{"compound": "AlN(0001), with three F for every four top Al atoms", "system": "surface Al atom (bonded to F and 3 N; 1.8 Å below the adsorbate-free surface's top heavy atom) beside reacted ZnEt2 (split into C2H5Zn (on F) and C2H5 (on Al)), coverage 1.00 per nm²", "method": "r2SCAN ΔSCF on r2SCAN+rVV10 geometries", "remark": "its lab check passed, but had no case like this; the slab has an unscreened polarization field; other products may be lower", "final-state (screening) part of the Al 2p3/2 shift (relative to the substrate's own line) [eV]": 0.31}